Q: What does rev-vdW-DF2 give for SiCl<sub>2</sub>* → SiCl* + Cl* on Mo(110) (remark: this method missed its lab check; further bonds break past the saddle)?
A: The activation energy from the adsorbed reactant is 0.00 eV and the apparent activation energy relative to the gas-phase reactant is -3.06 eV.

Task: estimate the optB88-vdW//rev-vdW-DF2 result for the ALD surface step Sc(CH<sub>3</sub>NC(CH<sub>3</sub>)NCH<sub>2</sub>)* → Sc* + CH<sub>3</sub>NC(CH<sub>3</sub>)NCH<sub>2</sub>* on the Al/Sc-terminated Al<sub>3</sub>Sc(111) slab (remark: this method puts whole depositions too far uphill).
Answer: reaction energy with each species adsorbed separately 0.84 eV

Task: estimate the r2SCAN+rVV10 result for one triplet O2 molecule in a-C:H (36 at.% H, C<sub>96</sub>H<sub>54</sub>) (energetically preferred site in one glass model, centered 2.33 Å from the nearest atom of the unperturbed network, closest approach O–H at 2.41 Å, guest at rest) (remark: the glass is a bond-switching model; the search can miss sites where the gas takes an electron or reacts).
Answer: highest harmonic vibrational wavenumber of the guest in the rigid glass 1520 cm^-1, 2nd highest guest harmonic frequency in the frozen-host approximation 150 cm^-1, ω<sub>harm</sub> of the guest (3rd highest mode, fixed host) 140 cm^-1, 4th highest guest harmonic frequency in the frozen-host approximation 110 cm^-1, 5th highest guest harmonic frequency in the frozen-host approximation 80 cm^-1 and 6th highest guest harmonic frequency in the frozen-host approximation 60 cm^-1

Task: estimate the DFT (r2SCAN) result for an O atom (bonded to 2 In and 1 Zn at 1.85 to 2.09 Å) in amorphous In-Ga-Zn-O (In:Ga:Zn = 1:1:2) (defect-free, melt-quenched sample 1) (remark: such values missed their lab check; a learned potential made the glass).
Answer: ¹⁷O NMR quadrupolar coupling parameter C_Q 5.37 MHz and quadrupolar asymmetry parameter η<sub>Q</sub> 0.34

Q: What does hybrid DFT (HSE06) give for a pair made of a substitutional N impurity at the O site and a substitutional N impurity at the O site (N<sub>O</sub>–N<sub>O</sub>) in m-HfO<sub>2</sub> (charge +1, spin 1/2, on the O site with 3 Hf at a mean 2.08 Å and the O site with 3 Hf at a mean 2.08 Å, about C1 symmetry, nucleus: Hf with 6 O at 2.04 to 2.26 Å and 1 N at 2.19 Å, 3.04 Å from the atom with the most spin)?
A: The atomic spin population (Voronoi partitioning) is 0.036 electrons, the s-orbital spin population in the atom's PAW sphere is 0.002 electrons, the PAW-sphere p spin population of the atom is 0.004 electrons and the d contribution to the site's PAW-sphere spin magnetisation is 0.031 electrons.

Task: estimate the PBE0-D3(BJ)//ωB97X-D3(BJ) result for gaseous AsHBr2 (name: dibromoarsine) (remark: not checked against measurements).
Answer: IE_ad 9.54 eV, EA_v 0.46 eV, electron affinity (adiabatic) 1.94 eV and VDE (anion) 3.77 eV

Task: estimate the G0W0@r2SCAN + r2SCAN relaxation energies result for an As interstitial (As<sub>i</sub>) in calcium fluoride (CaF<sub>2</sub>) in Fm-3m, no. 225 (remark: a lower state may be missing; the host's gap may be too narrow; not converged with the cell's size; not checked against measurements).
Answer: charge-state transition level (2+/+) referenced to the VBM 6.15 eV

Task: estimate the r2SCAN ΔSCF result for an O atom (bonded to 2 Al at 1.84 to 1.85 Å and 1 W at 2.17 Å; 3.1 Å from the defect's centre; 2.2 Å into the amorphous Al2O3 from the electrode's outer plane) at Al on W's site (in the electrode's outer plane) in a stack of amorphous Al2O3 between W(110) electrodes with 6.2 more O per nm² (remark: atoms' shifts narrowly missed their lab check; one small model of the interface; the stack has a lower, rebuilt form; includes a wider rearrangement of the stack; the shift's zero is unsure by a few tenths of an eV).
Answer: O 1s XPS peak shift toward higher binding energy relative to the mean line of defect-free a-Al<sub>2</sub>O<sub>3</sub> at 3–5.5 Å from the metal -1.53 eV

Task: estimate the DFT (r2SCAN) result for indium at the coincidence-lattice interface of copper (111) with the tantalum-terminated (0001) face of WC-type TaN (most favourable interstitial site, a single solute atom per 0.66 nm², 4:3 in-plane cell ratio, misoriented by 30°, TaN strained -0.6%/-0.6%) (remark: not checked against measurements; an idealized interface, with no sites tried inside the TaN).
Answer: solute segregation energy, referenced to a substitutional site in bulk Cu (negative values favour segregation) 1.22 eV

Task: estimate the B3LYP-D4/C-PCM result for the second transition state in the aqueous cleavage of the Ge-H bond of Ge(GeH3)(OH)2-H (a cluster model of germanium) by HF (3 further explicit waters, etchant at 1 mol/L, associative path; at this point: Ge-H breaks and H transfer).
Answer: Ge(central)–H(leaving) bond length 1.815 Å and imaginary frequency (absolute value) 678 cm^-1

Q: What does HSE06 on r2SCAN geometries give for Ga-site-doped GaN (P63mc, [Cd]/([Cd]+[Ga]) = 2.78%, N_Cd = 1.2×10²¹ cm⁻³) (neutral dopants in a periodic supercell, undoped r2SCAN lattice parameters, without SOC) (remark: not checked against measurements; its carriers are neither clearly free nor bound)?
A: The CBM energy of the doped crystal relative to the pristine CBM, after alignment at the host cores is 0.019 eV, the fraction of spectral weight preserved at the conduction band edge is 99 %, the cadmium character of the conduction band edge is 1.5 % and the E<sub>c</sub>(minority spin) − E<sub>c</sub>(majority spin) is 0.017 eV.

Q: What does r2SCAN+rVV10//rev-vdW-DF2 give for CH<sub>3</sub>CH<sub>2</sub>CH<sub>2</sub>C(ads) on hex. MoSi<sub>2</sub>(10-11) (Si-term.) (remark: the same calculation in rev-vdW-DF2 missed its lab check)?
A: The ΔE<sub>f</sub> [CH<sub>4</sub>(g)/H<sub>2</sub>(g) reference] is 3.11 eV.

Task: estimate the r2SCAN+rVV10 result for the etch step (*O)HfF3 + HF(g) → *OH + HfF4(g) (HF breaking the last Hf-O back bond; once the site has reacted with 2 HF; Hf in place of the reacting Si atom; the site also has a dative bond to *OH) on low-cristobalite SiO<sub>2</sub>(101) carrying 4.9 single silanol (≡Si–OH) sites per nm² (1.63 nm² surface cell) (remark: this method missed its lab check on barriers; the reference surface relaxed to a lower form).
Answer: E(TS) − E(adsorbed reactants) 0.49 eV, transition state energy E<sub>TS</sub> referenced to the free reactants -0.26 eV, activation energy of the reverse reaction starting from the adsorbed products 0.50 eV and max(E<sub>later</sub> − E<sub>earlier</sub>) over all pairs of states on the reaction pathway, desorption included 1.72 eV

Task: estimate the a collision-limit estimate on PBE0-D3(BJ) result for the gas-phase reaction TiCl3(NC4H8) → TiCl3 + NC4H8 (NC4H8: pyrrolidino) (remark: not checked against measurements).
Answer: upper bound on log10(k∞/s⁻¹) at 200 °C -12.6, upper bound on log10(k∞/s⁻¹) at 300 °C -7.1 and upper bound on log10(k∞/s⁻¹) at 400 °C -3.2

Q: What does RPBE//rev-vdW-DF2 give for CH<sub>3</sub>CH<sub>2</sub>OH* → CH<sub>2</sub>CH<sub>2</sub>OH* + H* on Co(0001) (remark: not checked against measurements)?
A: The reaction energy with each species adsorbed separately is 0.55 eV.

Task: estimate the scalar-relativistic CCSD(T) result for an isolated neutral Cu–Ag atom pair (lowest state found, E(AB) − E(A) − E(B)) (remark: not checked against measurements).
Answer: pair potential V(r) at r = 0.9 Å 229.3 eV, pair potential V(r) at r = 1 Å 145.7 eV, pair potential V(r) at r = 1.1 Å 92.98 eV, pair potential V(r) at r = 1.2 Å 59.09 eV, pair potential V(r) at r = 1.3 Å 37.00 eV and pair potential V(r) at r = 1.4 Å 22.79 eV

Q: What does ωB97M-V//r2SCAN+rVV10 give for the reaction C6H5S* + H2 → PhSH + H* at a full inhibitor layer of benzenethiol (bound by PhSH + OH* → C6H5S* + H2O; 2.7 per nm²) on amorphous Al<sub>2</sub>O<sub>3</sub> surface bearing 7.2 OH groups per nm² (1.11 nm² supercell) (remark: r2SCAN+rVV10 missed its lab check on layers' densities and losses; a higher saddle may lie on the way; one patch of a glass that a learned potential made; the reference surface relaxed to a lower form; the slab has a lower form)?
A: The ΔE<sub>TS</sub> (vs. separated reactants) is 1.39 eV.

Q: What does ωB97X-D3(BJ) give for gaseous Sn(NEtMe)⁻ (triplet, anion of: (ethylmethylamido)tin)?
A: The zero point energy (ZPE) is 2.951 eV.

Task: estimate the PBEsol ΔSCF on r2SCAN+rVV10 geometries result for a surface Ti atom (bonded to 4 O, and to O of the adsorbate; 1.5 Å below the adsorbate-free surface's top heavy atom) beside the adsorbed product of the step OH* + CF3COOH → O2CCF3* + H2O on hydroxylated anatase TiO2(001), with 4.7 terminal OH per nm² (coverage 0.78 per nm²) (remark: its lab check passed, but had no case like this; the real surface's full reconstruction is left out; the product may have lower forms; less sure for a transition metal in a compound).
Answer: Ti 2p3/2 core-level shift with respect to the substrate line -0.05 eV

Q: What does DFT (r2SCAN) give for a substitutional Bi impurity at the In site (Bi<sub>In</sub>) in bixbyite In<sub>2</sub>O<sub>3</sub> in Ia-3, no. 206 (In site with O coordination number 6 and average bond distance 2.19 Å, supercell moment 0 μB for charge +2, 1 μB for charge +1, metastable atomic arrangement for charge +2) (remark: from an extrapolated curve; such values missed their lab check)?
A: The relaxation energy in charge state +1, from the equilibrium geometry of charge state +2 is 0.72 eV and the Huang–Rhys factor S for relaxation in charge state +1 from the geometry of charge state +2 is 14.

Q: What does CCSD(T)//PBE0-D3(BJ) give for the gas-phase reaction [CrO2Cl2]2 → 2 CrO2Cl2 (remark: not checked against measurements; the program warned about an electronic state; the dimer is a loose pair)?
A: The 298 K dissociation enthalpy is 11.3 kJ/mol.

Q: What does HSE06 on r2SCAN geometries give for Ga-doped 3C-SiC (F-43m, 7.6×10²⁰ cm⁻³, 1.56% of Si sites substituted) (neutral dopants in a periodic supercell, undoped r2SCAN lattice parameters, without SOC) (remark: not checked against measurements; its carriers are neither clearly free nor bound)?
A: The band velocity relative to the undoped band's (corrected for the array's band folding, valence band, at the level that one hole per dopant would reach) is 0.88, the spectral weight retained by the unfolded valence band at the level one hole per dopant would reach is 74 %, the share of the band on Ga (valence band, at the level that one hole per dopant would reach) is 5.0 % and the share of the band on the replaced atom before doping (valence band, at the level that one hole per dopant would reach) is 0.4 %.

Q: What does HSE06+D3(BJ)//r2SCAN+rVV10 give for a 4-atom Sn cluster on the bare GaN(10-10) surface (most stable configuration found, no reaction with the surface) (remark: the same calculation in r2SCAN+rVV10 missed its lab check)?
A: The energy gain per atom on clustering of isolated adatoms (positive if clustering is favorable) is 0.67 eV, the E<sub>b</sub>/n relative to isolated gas-phase atoms (positive = bound) is 3.61 eV and the E_2 + E_2 − E<sub>N</sub> (adsorbed clusters, N the total number of atoms) is 1.53 eV.

Task: estimate the PBE0-D3(BJ) result for gaseous Cu(hfac)(PMe3) (hfac: hexafluoroacetylacetonato).
Answer: molecular dipole 7.34 D, HOMO level -6.53 eV, theoretical ΔE<sub>HOMO</sub>-LUMO 4.59 eV, vibrational zero-point energy 476.6 kJ/mol, standard molar entropy S°_m(298 K) 641 J/(mol K) and ω of the strongest IR band (harmonic) 1230 cm^-1